## cadmium monosulfide (CdS) (P63mc)
DFT-r2SCAN results
refractive index n⊥ for polarisation normal to c: 2.330
refractive index nc (E ∥ c): 2.336
experiment: CdS (greenockite, P63mc): refractive index = 2.506 (at 589 nm, in the basal plane); CdS (phase not stated): refractive index = 2.48 (along c, hexagonal 6mm)

## Mg3Se2S (Cc)
r²SCAN+rVV10 and r²SCAN results
frequency ω of the strongest infrared-active mode: 278 cm^-1
IR intensity of the most intense mode: 300 km/mol
total infrared intensity: 1908 km/mol
highest LO frequency of the IR-active modes: 388 cm^-1

## NaSrFeF6 (P212121)
r²SCAN+U results
highest phonon frequency ω_max: 569 cm^-1
highest Γ-point LO phonon wavenumber: 569 cm^-1
average phonon frequency ⟨ω⟩: 251 cm^-1
TD derived from the average phonon frequency: 482 K
largest gap in the phonon spectrum: 44 cm^-1
zero-point vibrational energy: 46.8 meV/atom

## Hf3PN6 (Cmc21), electrons
HSE06+SOC results
thermopower S with 1e+18 carriers/cm³ at 900 K: 10 μV/K
thermopower S with 1e+19 carriers/cm³ at 900 K: 10 μV/K
thermopower S with 1e+20 carriers/cm³ at 900 K: 11 μV/K
thermopower S with 1e+21 carriers/cm³ at 900 K: 26 μV/K

## Ru4Nb3Mg (I4/mmm)
DFT-r2SCAN results
temperature coefficient of resistance (TCR) at room temperature: 0.36 % per K
volume resistivity at 77 K: 7.8 μΩ-cm
8 nm wire resistivity at room temperature along the best of three axes: 60 μΩ-cm
current-weighted carrier mean free path ℓ (300 K): 7.8 nm
Drude scattering time τ at room temperature: 8.5 fs
electronic part of the thermal conductivity at room temperature derived from the electrical resistivity via the W–F law: 15 W/(m K)

## BiLuO3 (Pnma), free holes
HSE06+SOC results
thermopower S with 1e+18 carriers/cm³ at room temperature: 570 μV/K
thermopower S with 1e+19 carriers/cm³ at room temperature: 374 μV/K
thermopower S with 1e+20 carriers/cm³ at room temperature: 188 μV/K
thermopower S with 1e+21 carriers/cm³ at room temperature: 69 μV/K

## Ag2MnB2O6 (R-3)
r²SCAN+U results
highest phonon frequency ω_max: 1307 cm^-1
highest Γ-point LO phonon wavenumber: 1267 cm^-1
average phonon frequency ⟨ω⟩: 472 cm^-1
TD derived from the average phonon frequency: 906 K
largest gap in the phonon spectrum: 210 cm^-1
zero-point vibrational energy: 87.8 meV/atom

## monoclinic WCaSr2O6
DFT-r2SCAN results
Sr rms displacement from equilibrium along a, ⟨u_a²⟩^(1/2), at 298 K: 0.089 Å
r.m.s. amplitude of vibration of strontium parallel to the b axis at 298 K: 0.090 Å
√⟨u_c²⟩ of Sr at 298 K: 0.090 Å
Ca rms displacement from equilibrium along a, ⟨u_a²⟩^(1/2), at 298 K: 0.073 Å
r.m.s. amplitude of vibration of calcium parallel to the b axis at 298 K: 0.071 Å
√⟨u_c²⟩ of Ca at 298 K: 0.070 Å